{"formula": "HfZrN (hafnium zirconium nitride)", "sg": "P2/m", "xc": "HSE06", "density of states within about 0.4 eV of the Fermi level [states/eV per atom]": 0.501}
{"formula": "Hg4SrBiAs (mercury strontium bismuth arsenide)", "sg": "R3m", "case": "(1+1) SL", "xc": "MS-B86bl", "density of states within about 0.4 eV of the Fermi level [states/eV per atom]": 0.336}
{"formula": "HfTaS2Se2", "sg": "Cm", "xc": "rVV10", "density of states within about 0.4 eV of the Fermi level [states/eV per atom]": 0.398}
{"formula": "GeLa2PTe2Y2", "sg": "Cmmm", "case": "(3+3) SL", "xc": "r2SCAN+SOC", "density of states within about 0.4 eV of the Fermi level [states/eV per atom]": 0.297}
{"formula": "CoNiIr4Si4 (cobalt nickel iridium silicide)", "sg": "P-3m1", "case": "(2+2) SL", "xc": "r2SCAN+rVV10", "density of states within about 0.4 eV of the Fermi level [states/eV per atom]": 0.329}
{"formula": "Mg-Ti-Ir-Zn compound MgTiIrZn", "sg": "F-43m", "xc": "PBEsol", "density of states within about 0.4 eV of the Fermi level [states/eV per atom]": 0.650}
{"formula": "Nb2S3 (niobium sulfide)", "sg": "P21/m", "xc": "HSEsol+SOC", "remark": "doubtful: the cell's symmetry or starting geometry may have kept it from a lower structure", "density of states within about 0.4 eV of the Fermi level [states/eV per atom]": 0.344}
{"formula": "Zn2VS4 (zinc vanadium sulfide)", "sg": "I-4", "xc": "WC", "density of states within about 0.4 eV of the Fermi level [states/eV per atom]": 0.315, "spin polarisation near the Fermi level [%]": 92.14, "largest spin moment on one atom [μB]": 0.919}
{"formula": "BaPtGaSnGe", "sg": "Amm2", "case": "2 + 2 superlattice", "xc": "r2SCAN", "density of states within about 0.4 eV of the Fermi level [states/eV per atom]": 0.343}
{"formula": "Cr-Fe-Pt compound CrFePt6", "sg": "P4/mmm", "case": "(1+1) SL", "xc": "PBEsol", "density of states within about 0.4 eV of the Fermi level [states/eV per atom]": 1.220, "spin polarisation near the Fermi level [%]": 11.46, "largest spin moment on one atom [μB]": 3.242, "orbital moment of the most magnetic element [μB]": 0.079}
{"formula": "CoGe2LaSi", "sg": "I4mm", "xc": "PBEsol", "density of states within about 0.4 eV of the Fermi level [states/eV per atom]": 0.376, "highest zone-centre vibration of the computed cell [cm⁻¹]": 372.9}
{"formula": "Zr-Ti-Ag compound Zr2Ti2Ag", "sg": "Cmmm", "case": "(1+1) SL", "xc": "r2SCAN", "density of states within about 0.4 eV of the Fermi level [states/eV per atom]": 1.072}
{"formula": "Sr-Ca-Au-Zn compound SrCaAu2Zn2", "sg": "P21/c", "case": "(2+2) SL", "xc": "HSE06", "density of states within about 0.4 eV of the Fermi level [states/eV per atom]": 0.431}
{"formula": "Cu-Pd-Sn compound CuPdSn", "sg": "I4/mmm", "xc": "PBEsol", "density of states within about 0.4 eV of the Fermi level [states/eV per atom]": 0.371, "shear modulus (Hill average) [GPa]": 38.05, "Young's modulus (Hill average) [GPa]": 104.2, "elastic constant C11 [GPa]": 162.8, "elastic constant C12 [GPa]": 126.0, "elastic constant C13 [GPa]": 111.3}
{"formula": "Mn-Pt-Ni compound MnPtNi6", "sg": "P4/mmm", "case": "(2+2) SL", "xc": "PBEsol", "density of states within about 0.4 eV of the Fermi level [states/eV per atom]": 1.345, "spin polarisation near the Fermi level [%]": -20.29, "largest spin moment on one atom [μB]": 3.149, "orbital moment of the most magnetic element [μB]": 0.009}
{"formula": "HfFeIr2Co2AlGa", "sg": "Pm", "case": "2 + 2 superlattice", "xc": "HSEsol", "density of states within about 0.4 eV of the Fermi level [states/eV per atom]": 0.148, "spin polarisation near the Fermi level [%]": 97.18, "largest spin moment on one atom [μB]": 3.405}
{"formula": "Ti-Zn-Ga compound TiZnGa", "sg": "P63/mmc", "xc": "WC", "density of states within about 0.4 eV of the Fermi level [states/eV per atom]": 0.487}
{"formula": "Y2SnGe", "sg": "Amm2", "case": "3 + 3 superlattice", "xc": "HSE06", "density of states within about 0.4 eV of the Fermi level [states/eV per atom]": 0.424}
{"formula": "NiSnSb2 (nickel tin antimonide)", "sg": "P3m1", "xc": "HSE06", "density of states within about 0.4 eV of the Fermi level [states/eV per atom]": 0.374}
{"formula": "LaAuIn3", "sg": "I4mm", "xc": "LDA", "density of states within about 0.4 eV of the Fermi level [states/eV per atom]": 0.352}
{"formula": "Ti-Ta-Nb compound Ti6TaNb", "sg": "Pmm2", "case": "(1+1) SL", "xc": "LDA", "density of states within about 0.4 eV of the Fermi level [states/eV per atom]": 1.414}
{"formula": "D023 titanium trialuminide", "xc": "WC", "density of states within about 0.4 eV of the Fermi level [states/eV per atom]": 0.361}
{"formula": "OsRuN4 (osmium ruthenium nitride)", "sg": "Pmn21", "case": "(2+2) SL", "xc": "r2SCAN", "density of states within about 0.4 eV of the Fermi level [states/eV per atom]": 0.399, "shear modulus (Hill average) [GPa]": 209.3, "Young's modulus (Hill average) [GPa]": 523.0, "Poisson's ratio (Hill average)": 0.249, "longitudinal speed of sound in a polycrystal [km/s]": 7.666, "transverse speed of sound in a polycrystal [km/s]": 4.429}
{"formula": "Cr2B3", "sg": "Cmcm", "xc": "PBEsol", "density of states within about 0.4 eV of the Fermi level [states/eV per atom]": 0.659}
{"formula": "MgAgHf2Zr2Pd2", "sg": "P4mm", "case": "2 + 2 superlattice", "xc": "MS-PBEl", "density of states within about 0.4 eV of the Fermi level [states/eV per atom]": 0.548}
{"formula": "Nb2Se3", "sg": "P21/m", "xc": "LDA", "density of states within about 0.4 eV of the Fermi level [states/eV per atom]": 0.497}
{"formula": "Hf2IrPdSi2 (hafnium iridium palladium silicide)", "sg": "Pmc21", "case": "(1+1) SL", "xc": "HISS", "density of states within about 0.4 eV of the Fermi level [states/eV per atom]": 0.359}
{"formula": "Mo2Ni3Pt3", "sg": "R-3m", "case": "2 + 2 superlattice", "xc": "PBEsol", "density of states within about 0.4 eV of the Fermi level [states/eV per atom]": 1.318}
{"formula": "Zr3Pt2Ni", "sg": "P21/m", "xc": "PBEsol", "density of states within about 0.4 eV of the Fermi level [states/eV per atom]": 0.752}
{"formula": "Ti-Mo-Cu compound TiMoCu", "sg": "P4/nmm", "xc": "rev-vdW-DF2", "density of states within about 0.4 eV of the Fermi level [states/eV per atom]": 0.595}
{"formula": "Ba-Hg-Sn compound Ba2HgSn", "sg": "P4/mmm", "xc": "r2SCAN", "density of states within about 0.4 eV of the Fermi level [states/eV per atom]": 0.575}
{"formula": "Nb2Ru4TiAl", "sg": "P4/mmm", "case": "2 + 2 superlattice", "xc": "r2SCAN", "remark": "doubtful: the average over energy may be far from the value at the Fermi level itself, and can even change the other way", "density of states within about 0.4 eV of the Fermi level [states/eV per atom]": 0.596}